Formula  Functional  Work of separation [J/m²]  Shortest distance across [Å]  Contact potential [eV]
tetragonal TiAl$_{3}$(101) on a cubic Fe(110) substrate  r²SCAN+rVV10  4.11  2.38  -0.54